Computed values

r2SCAN meta-GGA run on amorphous InGaZnO4, H atom (neighbours Zn at 1.72 Å (which has 4 O), Ga at 1.74 Å (4 O); nearest O at 2.67 and 2.70 Å) at an O vacancy holding one H (charge -1; as H on metal; the missing O was bonded to 2 Ga and 1 Zn; nearest metals Ga at 1.9 Å, Zn at 2.1 Å, Ga at 2.7 Å, Ga at 3.1 Å and Zn at 3.4 Å) (remark: such values missed their lab check, which had only other elements; a learned potential made the glass; it may ionize in a larger cell; metals trap two of the electrons, and in HSE06 such forms are almost never as stable as charge +1) finished: quadrupolar coupling C_Q(²H) = 0.079 MHz, quadrupole asymmetry parameter η = 0.04